With GW (G0W0 from PBE), we obtain for AlB2N3 [Cm] (at 6 GPa) a calculated energy band gap of 4.45 eV.
Calculations on SnIn2ZnO6 [P-6m2] (at 10 GPa) with SCAN yield a calculated energy band gap of 0.00 eV.